Computed values

crystal, system, method, remark, result
"freestanding ZrO2 membrane with (110) faces and 8 cation layers, derived from the polar oIII polymorph (Pca2_1)", "top and bottom surfaces each with 2 adsorbed H2O per 37 Å² cell, polar direction c", r2SCAN+rVV10, not checked against measurements; sensitive to the arrangement of H; the k-mesh can miss a band edge, "χ (bulk CBM, two-surface average) 2.29 eV"
freestanding (110)-oriented monoclinic Hf0.5Zr0.5O2 (P21/c) thin film with a thickness of 8 cation layers, "4 H2O adsorbed on each side of the slab per 38 Å² cell, alternating Hf and Zr cation planes", r2SCAN+rVV10, not checked against measurements; some molecules are loosely bound and turn easily; sensitive to the arrangement of H; the k-mesh can miss a band edge, E_vac − E_CBM(bulk) at the surface with the higher vacuum level 2.46 eV; electron affinity from the bulk CBM at the surface with the lower vacuum level 2.35 eV